Calculated properties

compound	symmetry	system	theory	remark	result
additional cobalt atom in the amorphous MgSiO3 matrix	-	defect charge +2, energetically preferred site of each cell, arithmetic mean over cells	r2SCAN	a learned potential made the glass	atoms-in-molecules (AIM) charge on Co 1.40 e; total magnetic moment 3 Bohr magnetons
GaAs	F-43m	Bi on As's site at the As core of the 90° Shockley partial, Burgers vector 1/6⟨112⟩, line along ⟨110⟩, glide plane (111), core structure: glide set, with the double-period reconstruction, one defect per 16.0 Å of line	r2SCAN	this method missed its lab check in Si	binding energy to the dislocation (positive = attractive) at a Fermi level 0.2 eV above the VBM 0.54 eV; binding energy to the dislocation (positive = attractive) at a Fermi level 0.82 eV above the VBM 1.04 eV
As2Se3 in non-crystalline form	-	reaction Se-Se + H2 → Se-H + H-Se of one molecule with one Se-Se bond, representative 2.37 Å Se–Se bond, attacked Se with 1 Se + 1 As neighbours, leaving Se with 1 Se + 1 As at 101° to the bond	rev-vdW-DF2 on r²SCAN+rVV10 geometries	the same calculation in r2SCAN+rVV10 missed its lab check on reaction energies; a learned potential made the glass	energy of reaction from the separated gas molecule and glass, negative when energetically favored 0.20 eV
the aqueous conversion of [Ce(C7H5O2)(H2O)7]²⁺ (capped square antiprismatic, doublet, ligand bound by 2 carboxyl O) to [Ce(C7H5O2)(H2O)8]²⁺ (tricapped trigonal prismatic, doublet, ligand bound by 1 carboxyl O)	-	balanced by liquid water; ligand, in any protonation state: benzoate	r²SCAN-D4/SMD//B3LYP-D4 with no outer waters	not checked against measurements; Ce's f orbital was held fixed, which can move it by several kJ/mol	standard Gibbs energy change (ΔG°, 25 °C) 5.1 kJ/mol
the reaction Al(CH3CH(CH2)CH3)2* → Al(CH3CH(CH2)CH3)* + CH3CH(CH2)CH3* on Al/Cu-terminated η2-CuAl(001) (axes b < c < a)	-	-	RPBE//rev-vdW-DF2	-	forward activation barrier from the adsorbed reactant 0.18 eV
clean NiAl(110)	-	ordered monolayer of the amine C6H7N (R-NH2 → RNH2*, R = phenyl), molecules packed at 4.33 per nm², 2 to a cell	optB88-vdW on rev-vdW-DF2 geometries	not checked against measurements; noisy by about 0.05 eV	substrate workfunction (WF) before SAM deposition 4.88 eV
BAs	F-43m	P on B's site at the As core of the 90° Shockley partial, Burgers vector 1/6⟨112⟩, line along ⟨110⟩, glide plane (111), core structure: glide set, with the double-period reconstruction, one defect per 13.5 Å of line	r2SCAN	-	distance between P and its closest neighboring atom at the core, charge -2 2.27 Å; Loewdin partial charge of the phosphorus atom at the dislocation core, for overall defect charge -2 0.17 e; separation between the most favourable binding site and the centre of the dislocation core in charge state -2 0.4 Å; percentage excess in Voronoi volume, in the pristine core, at its preferred site in charge state -2 1.9 %
amorphous In-Ga-Zn oxide (In:Ga:Zn = 1:1:4)	-	Zn atom (bonded to 4 O; 3.85 Å from the defect) at interstitial H (charge -1; as a hydroxyl; nearest metals Zn at 2.5 Å, Zn at 2.5 Å, Zn at 2.5 Å, Zn at 2.8 Å and Ga at 3.2 Å)	LAK on r²SCAN geometries	such values missed their lab check; a learned potential made the glass; it may ionize in a larger cell; metals trap two of the electrons, and in HSE06 such forms are almost never as stable as charge +1	⁶⁷Zn quadrupole coupling constant (C_Q) 21.1 MHz
zincblende Zn0.67Mg0.33O with 12.5% Al and 6.25% charge-compensating vacancies on the cation sublattice	-	zero pressure, one Zn23Mg16Al6O48 SQS	r²SCAN+rVV10	-	average AIM (Bader) charge of Zn 1.27 e; average AIM (Bader) charge of Mg 1.73 e; average AIM (Bader) charge of Al 2.56 e; average AIM (Bader) charge of O -1.51 e
one additional O atom incorporated in an amorphous Pd80Si20 matrix	-	one model cell, bottleneck saddle of the easiest infinite path, saddle neighbours Pd 2.04/2.04/2.08/2.25 Å, ZPE not included	r2SCAN	not checked against measurements; for H in metallic glasses such barriers are mostly above the measured ones; a learned potential made the glass	Ea per atom for permeation from triplet O2(g) 0.76 eV; diffusion barrier 1.58 eV
am-Ga2O3	-	Ga atom (neighbours O at 1.88, 1.91 and 1.91 Å; nearest metal Ga at 3.00 Å; 3.88 Å from the defect) with the most spin in its sphere at an O vacancy holding one H (charge 0; as H on metal; the missing O was bonded to 3 Ga; nearest metals Ga at 1.9 Å, Ga at 2.1 Å, Ga at 2.1 Å, Ga at 3.1 Å and Ga at 3.6 Å)	LAK on r²SCAN geometries	not checked against measurements; a learned potential made the glass; the isotropic part lacks core polarization; this form is never the stable one in HSE06	⁶⁹Ga isotropic hyperfine coupling constant 4446 MHz; smallest-magnitude ⁶⁹Ga A-tensor principal value 4380 MHz; ⁶⁹Ga hyperfine principal value (intermediate in magnitude) 4383 MHz; ⁶⁹Ga HFC tensor principal value of greatest magnitude 4574 MHz
the gas-phase protolysis Ru(OH)2Cl2 + H2O → Ru(OH)3Cl + HCl	-	-	transition-state theory with Eckart tunneling on ωB97M-V//ωB97X-D3(BJ)	this method missed its lab check on rates; overstated, as the saddle lies below the reactants	log10 per-collision reaction probability (HPL, 100 °C) -3.7; log10 per-collision reaction probability (HPL, 200 °C) -3.9; log10 per-collision reaction probability (HPL, 300 °C) -4.0; log10 per-collision reaction probability (HPL, 400 °C) -4.1
AlSb	-	Si atom occupying an Al lattice site (Si(Al)), q = -1, Si relaxed into a vacancy–Si_i-like complex, phonon–electron scattering omitted, n_def = 1 × 10^20 cm^-3	PBEsol (partly with r²SCAN force constants) + T-matrix and Boltzmann transport	the same calculation in r2SCAN missed its lab check on dopants that give free carriers; the defect's scattering is probably a little low; from a small supercell, whose images affect the defect strongly	average inverse relaxation time for phonon-defect scattering at 0.5 THz 0.25 ns⁻¹; average inverse relaxation time for phonon-defect scattering at 1 THz 17 ns⁻¹; average inverse relaxation time for phonon-defect scattering at 1.5 THz 90 ns⁻¹; average inverse relaxation time for phonon-defect scattering at 2 THz 87 ns⁻¹; average inverse relaxation time for phonon-defect scattering at 3 THz 83 ns⁻¹
Si	-	C–Sn defect pair (C(i)–Sn(Si)), net magnetization 0 μB (q = 0), 1 μB (q = -1)	HSE06	such values missed their lab check	full width at half maximum of the emission band at 0 K for hole capture at charge -1 0.12 eV
bare monoclinic ZrO2(-111)	-	Si atom (bonded to 3 Cl and Si, and to O of the surface) of intact adsorbed Si2Cl6, coverage 0.75 per nm²	r²SCAN on r²SCAN+rVV10 geometries	at best metastable, as a reacted form is lower	Bader effective charge of silicon in the ground state 2.53 e; Bader charge on core-ionised Si, counting the hole's positive charge 1.54 e; number of electrons gained by the adsorbate on core-hole formation from Bader analysis, which overestimates the charge transfer 0.30
wurtzite GaN	P63mc	Ca on Ga's site next to P on N's site, net spin 0 μB at charge +3 and 1 μB at charge +2, in a metastable form at charge +2	HSE06	it has rearranged away from the named sites; one charge is never the lowest (negative U); the same atoms are lower as another defect	mass-weighted displacement ΔQ between charge states +3 and +2 8.75 amu^½ Å; peak atomic displacement for the +3/+2 charge-state pair 0.78 Å
a-In-Ga-O (cation ratio In:Ga = 1:2)	-	Ga atom (with a share of the trapped electrons; neighbours O at 1.90, 1.91 and 1.92 Å; nearest metal In at 2.68 Å; 2.62 Å from the defect) at an O vacancy holding one H (charge -1; as H on metal; the missing O was bonded to 3 Ga; nearest metals Ga at 2.0 Å, Ga at 2.0 Å, Ga at 2.6 Å, In at 3.2 Å and Ga at 3.3 Å)	r2SCAN	not checked against measurements; a learned potential made the glass; metals trap two of the electrons, and in HSE06 such forms are almost never as stable as charge +1; without the cell's charged background, about 0.2 eV higher per unit of positive charge; with the core hole its sign may differ	Ga 1s BE shift (initial state only) vs. mean Ga BE of the defect-free film -0.30 eV; ΔEB(Ga 1s, initial state) with respect to the same site in the defect-free cell -0.49 eV
a free-standing (0001) film of 7 cation layers cut from wurtzite (P63mc) AlN	-	2×2 cell, with 3 × (OH⁻ added on the positive face and H⁺ added on the negative face), doped with 1 In for Al per 33 Å² cell, dopants in the outermost cation layer at the polarization's negative face	r²SCAN on r²SCAN+rVV10 geometries	not checked against measurements	solution energy (taking up wurtzite InN and giving off wurtzite AlN) 0.744 eV per In
wurtzite BeO	P63mc	C on Be's site, charge -2, C relaxed off the site, like an interstitial beside a vacancy, no free-carrier scattering, 1e20 defects/cm³	r²SCAN + T-matrix and Boltzmann transport	this method missed its lab check on dopants that give free carriers	average phonon-defect scattering rate at 3 THz due to the mass difference only 0.0054 ns⁻¹; average phonon-defect scattering rate at 4 THz due to the mass difference only 0.018 ns⁻¹; average phonon-defect scattering rate at 6 THz due to the mass difference only 0.10 ns⁻¹; average phonon-defect scattering rate at 8 THz due to the mass difference only 0.40 ns⁻¹; average phonon-defect scattering rate at 12 THz due to the mass difference only 3.3 ns⁻¹; average phonon-defect scattering rate at 16 THz due to the mass difference only 3.6 ns⁻¹
O vacancy near the interface of orthorhombic Hf0.5Zr0.5O2(100) on amorphous SiO2	-	1.8 Å into the amorphous SiO2 from interface 1, total charge 0, reaction: Si-Si + HF → Si-F + H-Si	HISS	one path at one site in one model; an end point may not be fully relaxed; may include a change elsewhere in the stack; the path dips below its end; the products have a lower arrangement; not checked against measurements	reverse barrier 2.05 eV; energy of reaction (final minus initial state) -0.24 eV
the reaction AlI3* → AlI2* + I* on Al/Co-terminated CoAl(110) precovered with 14.3 Al per nm²	-	0.91 nm² cell	rev-vdW-DF2	this method missed its lab check on clean surfaces' barriers	forward activation barrier from the adsorbed reactant 0.06 eV; ETS − E(gas-phase reactant) -2.69 eV; coverage-induced shift of the transition-state energy from its clean-surface value, both relative to the gas phase 0.73 eV
reaction Ti(N(CH3)2)2Cl2* → Ti(N(CH3)2)Cl2* + N(CH3)2* on Al-terminated Al3Ti(110) precovered with 17.1 H per nm²	-	cell cross-section 1.4 nm^2	harmonic transition-state theory on optB88-vdW//rev-vdW-DF2	the same calculation in rev-vdW-DF2 missed its lab check on clean surfaces' barriers; the layer rearranges into a higher form than its reference, and a lower one may exist; the search may have missed a lower arrangement of the layer; may be too fast, as any rise to the separated fragments isn't counted	decadic logarithm of the forward rate coefficient in s⁻¹ at 200 °C 7.9; decadic logarithm of the forward rate coefficient in s⁻¹ at 300 °C 8.8; decadic logarithm of the forward rate coefficient in s⁻¹ at 400 °C 9.5; log10 γ (reaction probability per gas-phase collision with the surface, no blocking by the layer, 300 °C) 0.0
second transition state in the aqueous oxidation of the Si-Si bond of SiH(SiH3)F-SiH3 (a cluster model of silicon) by H2O2 with F⁻	-	3 further explicit waters, etchant at 1 mol/L, its parts already together, multistep oxidation; at this point: Si-O forms, Si-Si breaks, O-O breaks and 3 H transfers	B3LYP-D4/C-PCM	-	distance between the central Si and the leaving Si 2.471 Å; absolute value of the imaginary frequency 396 1/cm
rearranged form of amorphous Si3N4 with NH2 and NH	-	one impact of a neutral 25 eV H atom, incident along the normal, aimed at a point 0.1 Å from the highest Si atom, on a line that passes 0.60 Å from H 0.7 Å above the top and 0.66 Å from N at the top, slab at 0 K, at the moment of the greatest force on the projectile	RPBE on r²SCAN geometries	not checked against measurements; one trajectory, not a mean; a learned potential made the glass	potential energy V (zero for the slab at rest with the projectile far away) 18.93 eV
4H-SiC	P6_3mc	vanadium atom occupying a Si lattice site next to a B atom occupying a Si lattice site, 4H polytype, charge -1, spin 1/2, on the hexagonal site of Si and the quasi-cubic site of Si, about C1 symmetry, nucleus: C with 1 B at 1.73 Å, 2 Si at 1.87 to 1.88 Å and 1 V at 1.95 Å, 1.95 Å from the atom with the most spin	HSE06	-	¹³C hyperfine A-tensor eigenvalue closest to zero -16.3 MHz; intermediate-magnitude principal value of the ¹³C hyperfine tensor -20.6 MHz; A(¹³C) principal value (largest in magnitude) -23.2 MHz; core-polarization correction to the ¹³C Fermi-contact hyperfine coupling 4.96 MHz
bare α-Al2O3(0001)	-	band of the symmetric Mo-F stretch of F bonded to Mo (mixed with the Al-O stretch of O bonded to three Al and Mo; one mode per cell) at the reacting site after the step MoF6 → MoF5* + F*, 1.4 nm² cell	PBEsol	the product may have lower forms	average length of the stretching bonds 1.844 Å
TaC	Fm-3m	Bi migration by the vacancy mechanism, on C's site, paired with a vacancy of C	PBEsol on r²SCAN geometries	the same calculation in r2SCAN missed its lab check; may not be converged with the cell's size	Ea for diffusion at constant cv 3.58 eV
amorphous Si2N2O with 1.7 NH2, 3.4 OH and 3.4 NH per nm²	-	C atom (in C2HF3O2; bonded to 3 F and C) of reacted CF3COOH (inserted into a surface Si-N bond), coverage 0.85 per nm²	r²SCAN on r²SCAN+rVV10 geometries	one small patch, and a learned potential made the glass; the surface is metastable, as it has a lower form; other products may be lower	Bader effective charge of carbon in the ground state 1.88 e; Bader charge on core-ionised C, counting the hole's positive charge 0.95 e; number of electrons gained by the adsorbate on core-hole formation from Bader analysis, which overestimates the charge transfer 0.23
TiCl4 adsorbed at 8.8 H nm⁻² precoverage on the Al-terminated γ-TiAl(110) surface	-	cell cross-section 1.37 nm^2	optB88-vdW//rev-vdW-DF2	the same calculation in rev-vdW-DF2 missed its lab check on clean surfaces	adsorbate binding energy (negative = attractive) -2.56 eV; change in adsorbate binding energy from the clean surface (positive = weakened, negative = strengthened) -0.07 eV
o-HfO2	Pca2_1	Co atom occupying a Hf lattice site (Co(Hf)), growth conditions chosen to minimise the dopant's formation energy, chemical potentials of -1.77 eV (Co) and -9.15 eV (Hf) referenced to the elements	r²SCAN with HSE06 band edges	not checked against measurements	ΔEf(q = -4) with the Fermi energy at the VBM 17.27 eV; defect formation energy E^f for a mid-gap Fermi level 0.33 eV
Ni diffusion along the (11-24)[1-100] symmetric tilt grain boundary in hcp Ru	-	-	RPBE	the same calculation in r2SCAN missed its lab check	total activation energy for diffusion along [1-100] 2.32 eV; total activation energy for diffusion along [22-4-3] 2.02 eV; activation energy in the easiest direction minus the bulk value -2.50 eV; effective boundary activation energy with segregation, Qgb + E_seg, minus the bulk activation energy (lowest-Q direction) -2.84 eV
Hf	P63/mmc	Ag on Hf's site	r2SCAN	-	local magnetic moment on Ag 0 Bohr magnetons; relaxation volume ΔV_rel -5.5 Å^3; shortest silver-hafnium distance 3.11 Å